Simulation summary

cubic rhodium metal [Fm-3m], interstitial B diffusion by r2SCAN + harmonic transition-state theory (remark: this method missed its lab check on diffusivities) -> log10 of the diffusivity in m²/s (100 °C) -35.9, log10 of the diffusivity in m²/s (400 °C) -22.8, log10 of the diffusivity in m²/s (800 °C) -16.8, activation energy of diffusion (Arrhenius slope at 400 °C) 2.17 eV, log10 of the diffusion prefactor D0 in m²/s (400 °C) -6.6
aqueous conversion of [Ta(C2H3O2)(OH)4(H2O)] (octahedral, singlet, ligand bound by 1 carboxyl O) to [TaO(C2H3O2)(OH)2(H2O)] (octahedral, singlet, ligand bound by 2 carboxyl O), balanced by liquid water; ligand, in any protonation state: acetate by PBE0-D3(BJ)/SMD//B3LYP-D4 with no outer waters (remark: not checked against measurements) -> standard Gibbs energy change at 25 °C 18.3 kJ/mol
TiNF2* + H* → TiNF* + HF* step on the (100) surface of TiN with mixed N/Ti termination by harmonic transition-state theory on rev-vdW-DF2 (remark: this method missed its lab check on barriers; freeing the products takes more than this barrier; a reactant or product has no intact minimum) -> log10 of the forward rate constant in s⁻¹ (200 °C, per site at unit coverages) -10.3, log10 of the forward rate constant in s⁻¹ (300 °C, per site at unit coverages) -6.1, log10 of the forward rate constant in s⁻¹ (400 °C, per site at unit coverages) -3.2
CH3CH(CH2)CH3/RuAl(100) adlayer system with Al termination, periodic surface cell of 1.07 square nanometres by rev-vdW-DF2 (remark: not checked against measurements; at best metastable in rev-vdW-DF2; a forced packing, past saturation) -> mean formation energy per adsorbate (7.4 per nm², against CH4(g) and H2(g)) 3.89 eV
chlorine-passivated germanium (001) surface with 2×1 periodicity, reaction SiCl2(g) + Cl* → SiCl3* (insertion in a surface bond) at a surface Sn atom next to Ge, 2.56 nm² simulation cell by RPBE//r2SCAN+rVV10 (remark: not checked against measurements) -> reaction energy (from the separated reactants to the product) -1.13 eV
1T-HfS2 (monolayer, free-standing), defect: Ni adatom by HSE (remark: such values missed their lab check) -> transition level above valence band (+2/+1) 0.13 eV, transition level below conduction band (+2/+1) 2.05 eV, transition level relative to the vacuum level (+2/+1) -6.92 eV, transition level above valence band (+1/0) 1.34 eV, transition level below conduction band (+1/0) 0.85 eV, transition level relative to the vacuum level (+1/0) -5.72 eV
amorphous In2O3 (a-In2O3), O atom (of a hydroxyl; neighbours In at 2.25 Å (which has 5 O), In at 2.30 Å (6 O), In at 2.35 Å (6 O); H at 0.996 Å; 1.0 Å from the defect) at interstitial H (charge +1; as a hydroxyl; nearest metals In at 2.6 Å, In at 2.6 Å, In at 2.9 Å, In at 3.0 Å and In at 3.2 Å) by r2SCAN with half a core hole (remark: such values missed their lab check; a learned potential made the glass) -> shift of the onset of the O K-edge absorption (relative to the same atom without the defect) 2.00 eV, shift of the centroid of the O K-edge absorption (relative to the same atom without the defect) 1.65 eV
Lu-substituted wurtzite Al0.83Sc0.17N (8.33% cation-site substitution), zero stress, single Al36Sc8Lu4N48 SQS, monodomain state by r2SCAN+rVV10 (remark: this method missed its lab check) -> piezoelectric constant d33 14.3 pm/V, piezoelectric constant d31 -5.4 pm/V, piezoelectric constant d15 -2.7 pm/V, piezoelectric constant d33,f of a clamped film (along c) 8.69 pm/V
monoclinic gallium(III) oxide, substitutional Co impurity at the Ga site (Co_Ga), charge +1, spin 1/2, on the Ga site with 6 O at a mean 2.00 Å, about Cs symmetry, nucleus: O with 3 Ga at 1.91 to 2.10 Å and 1 Co at 1.95 Å, 1.95 Å from the atom with the most spin, mean of 2 alike by HSE -> isotropic ¹⁷O hyperfine coupling a -0.10 MHz, axial ¹⁷O hyperfine coupling b (A∥ = a + 2b) 5.45 MHz, quadrupole coupling eQVzz/h of ¹⁷O -4.18 MHz, field-gradient asymmetry η 0.61, net spin on the atom (in its Voronoi cell) -0.031 electrons, net p spin on the atom (in its PAW sphere) -0.029 electrons
a-GaZnO (Ga:Zn = 5:1), H atom (neighbours Ga at 1.57 Å (which has 3 O), Ga at 2.08 Å (4 O); nearest O at 2.53 and 2.67 Å) at an O vacancy holding one H (charge 0; as H on metal; the missing O was bonded to 3 Ga; nearest metals Ga at 1.7 Å, Ga at 2.2 Å, Ga at 2.4 Å, Ga at 3.1 Å and Zn at 3.5 Å) by r²SCAN (remark: not checked against measurements; a learned potential made the glass; this form is never the stable one in HSE06) -> isotropic ¹H hyperfine coupling 127 MHz, principal ¹H hyperfine value (smallest in size) 122 MHz, principal ¹H hyperfine value (middle in size) 124 MHz, principal ¹H hyperfine value (largest in size) 136 MHz
intermediate complex in the ligand exchange IrF6 + Zn(C2H5)2 → Ir(C2H5)F5 + Zn(C2H5)F in the gas phase, quartet, whose only reacting bonds are the old Ir-F and the new Zn-F by ωB97X-D3(BJ) -> entropy at 298 K and 1 bar relative to the separated reactants -116.9 J/(mol K), F-Zn distance (additional bond between the two reactants) 2.05 Å, F-Zn Mayer bond order (additional bond between the two reactants) 0.31, total Hirshfeld charge on the first reactant's atoms -0.42 e, net spin population on the first reactant's atoms 2.01
perovskite compound PbHfO3, sp. gr. R3c, zero applied stress, pseudo-cubic basis with c ≥ b ≥ a by r2SCAN+rVV10 (remark: not checked against measurements; the cell is polar, so this may be a frozen ferroelectric's response) -> ionic polarization from formal charges 36.0 μC/cm²
clean Si(001)-2x1 with its in-plane lattice constant changed by +1.5%, reaction Sn (second layer) + Si (top layer) → Sn (top layer) + Si (second layer) (direct exchange between the top two layers; the two bonded atoms swap places directly, with no adatom or vacancy to help), 2.44 nm² simulation cell by transition-state theory on HSE06-D3(BJ)//r2SCAN+rVV10 (remark: not checked against measurements; a bare dimer is flat rather than buckled in some state; on this stretched face a flat dimer may be lower) -> log10 of the rate constant of crossing the barrier in s⁻¹ (400 °C) 3.2, log10 of the rate constant of crossing the barrier in s⁻¹ (600 °C) 5.5, log10 of the rate constant of crossing the barrier in s⁻¹ (800 °C) 7.0, log10 of the rate constant of crossing the barrier in s⁻¹ (1000 °C) 8.0
Ru impurity at the Σ5 (210)[001] symmetric tilt grain boundary in face-centered cubic Ir, solute at its minimum-energy site, area per solute 0.83 nm² by r²SCAN -> shortest Ru-Ir distance from the solute 2.60 Å, Bader charge of the Ru solute 0.39 e, Voronoi volume of the Ru solute 14.1 Å³
non-crystalline ZrSiO4, reaction Si-O + H2O → Si-OH + H-O of one molecule with one Si-O bond, at one 1.67 Å bond of the attacked SiO4 unit, selected for low transition-state energy, the leaving O bound to 1 Si and 2 Zr at 98° and 105° from the bond by PBE0-D3(BJ) on r2SCAN+rVV10 geometries (remark: a learned potential made the glass) -> calculated gap of the cell at Γ (before the molecule comes) 6.26 eV, calculated gap of the cell at Γ (with the molecule beside it, before it reacts) 6.10 eV, calculated gap of the cell at Γ (at the transition state) 6.09 eV, calculated gap of the cell at Γ (in the product) 6.20 eV
Ru deposition on an Ru(0001) substrate by thermal ALD with sequential exposures to RuOF4 and then CO, doses: 10 Pa for 2 s then 100 Pa for 10 s, with 5 s purges by a mean-field microkinetic model on optB88-vdW//rev-vdW-DF2 (worse than guessing on published processes) (remark: this model missed its lab check; no growth of Ru; that may be false, as this functional puts deposition too far uphill; the outcome rests on a by-product's vapour pressure, which is very unsure; a gap in growth may be false, as a full layer can jam in the model) -> net Ru growth per cycle (200 °C) 0.00 atoms/nm²
amorphous Ta2O5 surface with an OH density of 4.7 nm⁻², reaction [C4H9S]* + HfCl4 → Cl* + [C4H9S]HfCl3 at a full inhibitor layer of butanethiol (bound by BuSH + OH* → C4H9S* + H2O; 3.1 per nm²), 1.27 nm² supercell, gas pressure 10 Pa by transition-state theory on rev-vdW-DF2//r2SCAN+rVV10 (remark: not checked against measurements; a lower path may exist; from a constrained structure, not a true saddle; one patch of a glass that a learned potential made; the products lie above the transition state; the slab has a lower form; the top may be a constrained point on the way into the layer; with estimated vibrations) -> log10 of the rate constant of the reaction from the adsorbed state in s⁻¹ (250 °C) 3.6
hexagonal indium nitride [P63mc], yttrium on an indium site at an I2-type (0001) stacking fault, q = 0 by r²SCAN (remark: not checked against measurements) -> segregation energy (on the site nearest the fault plane, negative if bound) 0.066 eV, segregation energy (on the lowest site near the fault, negative if bound) 0.007 eV, change in the fault energy per 1% of sites (estimated for a dilute random solution) 2.7 mJ/m²
amorphous In-Ga-Zn-O (In:Ga:Zn = 3:1:1), O atom (neighbours Ga at 1.89 Å (which has 5 O), In at 2.03 Å (4 O), In at 2.17 Å (5 O); 2.61 Å from the defect) at an O vacancy (charge +2; the missing O was bonded to 4 In; nearest metals In at 2.4 Å, Ga at 2.4 Å, In at 2.6 Å, In at 2.7 Å and In at 2.7 Å) by LAK on r2SCAN geometries (remark: such values missed their lab check; a learned potential made the glass; the structure isn't a minimum in HSE06) -> quadrupole coupling C_Q of ¹⁷O 5.95 MHz, field-gradient asymmetry η 0.36
gas-phase reaction Se(OtBu)2 + NH3 → Se(NH2)(OtBu) + tBuOH by transition-state theory on PBE0-D3(BJ)//ωB97M-V (remark: not checked against measurements; the barrier from the reactants' complex may be much higher) -> log10 of the rate per molecule in s⁻¹ under 100 Pa of the co-reactant (200 °C) -13.4, log10 of the rate per molecule in s⁻¹ under 100 Pa of the co-reactant (300 °C) -10.7, log10 of the rate per molecule in s⁻¹ under 100 Pa of the co-reactant (400 °C) -8.7
CuZr2S4 [Fd-3m], r2SCAN structure by r2SCAN+SOC -> mean Fermi velocity 4.59 ×10⁵ m/s
amorphous InGaZnO4 of low density (5.24 g/cm³), H atom (of a hydroxyl; nearest O at 0.968 and 2.73 Å; its O has Zn at 1.97 Å (which has 4 O), In at 2.16 Å (3 O), In at 2.55 Å (6 O)) at interstitial H (charge -1; as a hydroxyl; nearest metals Zn at 2.4 Å, In at 2.6 Å, In at 3.0 Å, Ga at 3.2 Å and Ga at 3.2 Å) by r²SCAN (remark: such values missed their lab check, which had only other elements; a learned potential made the glass; metals trap two of the electrons, and in HSE06 such forms are almost never as stable as charge +1; includes a lasting rearrangement of the glass) -> quadrupole coupling C_Q of ²H 0.295 MHz, field-gradient asymmetry η 0.03
trisilylamine adsorbed on bare Si0.5Ge0.5(100), with buckled dimers (p(2×2)), coverage 0.82 per nm², intact by rev-vdW-DF2//r2SCAN+rVV10 (remark: the same calculation in r2SCAN+rVV10 missed its lab check; one random arrangement of the alloy; at best metastable, as a reacted form is lower in r2SCAN+rVV10) -> adsorption energy (negative if bound) -0.85 eV
Si(110), with one H on each top Si atom, after replacing 9.6 H per nm² by Cl, reaction H(surface) + HCl(g) → Cl(surface) + H2(g), 1.25 nm² cell by HSE06//r2SCAN+rVV10 (remark: r2SCAN+rVV10 missed its lab check on metals) -> mean reaction energy (from zero up to this coverage) -0.37 eV, mean reaction energy (from 7.2 per nm² up to this coverage) -0.06 eV